DFT results

* Ta4C3 (R3m): r²SCAN net spin moment 0.00 μB/atom
* ordered Ta$_{0.5}$Nb$_{0.5}$S$_2$ (P$\bar{6}$m2, no. 187), wavelength: 633, thickness: 10: r²SCAN minimum ħω_p over polarizations 2.09 eV, reflectivity at 633 nm 23 %, plasmonic quality factor −ε$_1$/ε$_2$ at 633 nm 0.00, CIE L* 57, CIE a* 2, b* color value (+ yellow, − blue) -11
* SnInBa (P$\bar{6}$m2, no. 187): r²SCAN ρ$_{ph}$(300 K) along the best-conducting direction (r2SCAN) 65.14 μΩ·cm, resistivity anisotropy ρ$_{max}$/ρ$_{min}$ (r2SCAN) 2.41, ρ$_{ph}$(77 K) from Ziman's resistivity formula 24.21 μΩ·cm, temperature coefficient of resistivity (TCR) due to electron-phonon scattering at room temperature, calculated with r2SCAN 0.34 % per K, τ$_{Drude}$ (300 K, r2SCAN) 7.4 fs, ħω_p (r²SCAN) 2.48 eV
* LiBrO$_3$·H$_2$O (P1, no. 1): vdW-DF3-opt2 volumetric mass density 2.83 g cm⁻³
* Fe$_2$OF$_3$ (Amm2, no. 38): r2SCAN+U net spin moment 0.17 μB/atom
* hexagonal NaHoGa$_4$ (#187): PBEsol, quasi-harmonic to first order orientationally averaged linear TEC α at room temperature (GGA-PBEsol) 18.0 ppm/°C, mode-averaged Grüneisen parameter at room temperature calculated with the PBEsol functional 1.52, isochoric thermal pressure coefficient at room temperature calculated with the PBEsol functional 3.13 MPa/K
* YGe$_2$Br$_6$F (P$\bar{6}$m2, no. 187): the Bethe-Salpeter equation (on r2SCAN's bands) S$_1$ exciton binding energy (BSE) 0.255 eV, exciton singlet–triplet splitting 1.0 meV
* Cs$_2$B$_2$S$_3$O$_{13}$ (P2$_1$/c, no. 14): r2SCAN+rVV10 frequency of the softest optical mode at the Brillouin-zone center 26 1/cm, highest zone-centre vibrational frequency including the LO shift 1384 1/cm